First-principles data

Calculations on cubic niobium-germanium in Pm-3m with DFT-PBE (remark: doubtful: the k-mesh, or the interpolation on it, may be too coarse) yield an average DOS within approximately ±0.2 eV of the Fermi level of 0.926 states/eV per atom and an average vF of 3.246 10⁵ m/s. Calculations on orthorhombic NbW2MoSe8 in Pmm2 (-3.6% axial strain in the [001] direction) with DFT (LDA) (remark: doubtful: the average over energy may be far from the value at the Fermi level itself, and can even change the other way) yield an average DOS within approximately ±0.4 eV of the Fermi level of 0.285 states/eV per atom.